DFT results

Formula  Space group  Case  Theory  Work function Φ [eV]
YHf4Ru5  #123  (110) face, 4.6-Å-thick slab  r2SCAN meta-GGA  4.10